First-principles data

At the HSE06 on r²SCAN+rVV10 geometries level, ZrO2 in the tetragonal P42/nmc phase with 6.25% silicon substitution on the cation sublattice (epitaxially strained to the (001) plane of the polar phase at +1% biaxial strain, in its own lowest-energy orientation, single Zr30Si2O64 SQS) (remark: the same calculation in r2SCAN+rVV10 missed its lab check; the tetragonal cell is distorted, and is tetragonal only on average) shows a total energy minus that of the monoclinic film of 30.8 meV per formula unit.